Computed values

* La3Ru2Ge3 in C2/m, no. 12, -2% (010) biaxial strain: HSE06 calculated bandgap energy 0.0 eV
* ZrTi3O8 in Pm, no. 6, uniaxial strain ε = +2.4% along [010]: r2SCAN reciprocal of the direction-averaged inverse hole effective mass 1.505 mₑ, total energy per atom referenced to zero strain 6.229 meV atom⁻¹, stress along the uniaxial loading direction (positive for tension) 7.008 GPa
* BaCu2P2 in P4/nmm, no. 129, +3% (001) biaxial strain: MS-B86bl DOS near EF (about ±0.2 eV) 0.416 states/eV per atom
* HfTiO4 in Pm, no. 6, with the lattice vectors of HfZrO4: QSGW calculated minimum direct band gap 4.854 eV
* Cr3AgSe8 in C2/m, no. 12, AFM stacking of FM (010) layers: r2SCAN+rVV10 (remark: doubtful: it includes the strain energy of another functional's geometry) energy difference ΔE relative to the ferromagnetically initialised solution 44.46 meV per Cr atom
* Hf5Te4 in I4/m, no. 87, -0.5% (001) biaxial strain: PET-MAD-S 1.6 (machine-learned potential) average volume per atom 24 Å³ per atom
* CuTeAsSe in R3m: rVV10 (remark: doubtful: it includes the strain energy of another functional's geometry) ΔEf 0.0 eV atom⁻¹
* MnFe3Ni12 in P4/mmm, no. 123, uniaxial strain ε = +1% along [110]: r2SCAN DOS near EF (about ±0.4 eV) 0.548 states/eV per atom, spin polarisation near the Fermi level -46.63 %, max. atomic spin moment ms 3.671 μ_B, total energy per atom referenced to zero strain 0.964 meV atom⁻¹, stress along the uniaxial loading direction (positive for tension) 2.728 GPa
* PdGa2Br4Cl2 in I4/mmm, no. 139: PBEsol+DMFT long-time d-shell moment in the paramagnet (maximum over sites) 0.019 μ_B, largest instantaneous d-shell magnetic moment 1.021 μ_B
* V3IrNi3Si5 in R3m: PBEsol+DMFT long-time d-shell moment in the paramagnet (maximum over sites) 0.683 μ_B, largest instantaneous d-shell magnetic moment 2.033 μ_B, effective mass enhancement 1.522
* Mg4HgS4Te in Cm, no. 8: r2SCAN reciprocal of the direction-averaged inverse hole effective mass 0.530 mₑ
* TaNb6WC4 in P3m1, -1% biaxial strain in the (0001) plane: r2SCAN DOS near EF (about ±0.4 eV) 0.375 states/eV per atom, total energy per atom referenced to zero strain 4.617 meV atom⁻¹, mean in-plane stress (negative in compression) -5.479 GPa